Formula, Symmetry, Case, Method, Remark, Result
Hg5CdTe6, P3m1, "+1.6% [0001] uniaxial strain, lateral dimensions fixed", DFT-r2SCAN, -, min. optical phonon freq. at Γ (imag. as negative) 14.96 cm^-1
HfZr3Pd8, Immm, -, DFT-r2SCAN, -, DOS near EF (about ±0.4 eV) 0.515 states/eV per atom
AuV2, C2/m, "-2.4% [001] uniaxial strain, lateral dimensions fixed", DFT-HSE06, -, DOS near EF (about ±0.2 eV) 0.628 states/eV per atom; strain energy per atom 6.259 meV per atom; σ_uniaxial (tensile > 0) -6.159 GPa
dicopper tin trisulfide (Cu2SnS3), Imm2, (001) plane strained biaxially by -1%, HISS, doubtful, calculated lowest direct band-gap energy E_dir 1.187 eV
PbB2SiO6, R-3, -, MACE-MPA-0 (machine-learned potential), -, E_f -2.39 eV per atom
L12 CrNi3, Pm-3m, -, DFT-PBEsol, -, DOS near EF (about ±0.2 eV) 1.112 states/eV per atom; mean Fermi velocity ⟨vF⟩ 2.095 10⁵ m/s; spin polarization ratio near the Fermi energy 79.56 %; maximum atom-resolved spin moment 2.015 Bohr magnetons
Ta2CSeS, Cm, -, rVV10, -, volume per atom 17.1 A^3/atom
TiCrN2, C2/m, -, r2SCAN+rVV10, -, magnetic moment per atom 0.51 μB per atom
GaZnRu4Sc2, P4/mmm, -, MS0, doubtful: it includes the strain energy of another functional's geometry, E_f -0.28 eV per atom
Pb2ZrHfO6, R3m, -, SevenNet-0 (machine-learned potential), -, C44 38.38 GPa; Poisson's ratio νH in the Hill approximation 0.315; polycrystalline longitudinal sound velocity 4.675 km s⁻¹; transverse wave speed cT in a polycrystalline solid 2.431 km s⁻¹; θD from elastic constants 328.7 K
Cs6OTe2, P-3m1, -, PBEsol+D4, -, E_f -1.08 eV per atom
InAgGeSe4, I-4, under uniaxial strain of +1.5% in the [001] direction, DFT-HSE06, -, calculated lowest direct band-gap energy E_dir 1.886 eV; strain energy per atom 0.519 meV per atom; σ_uniaxial (tensile > 0) 0.421 GPa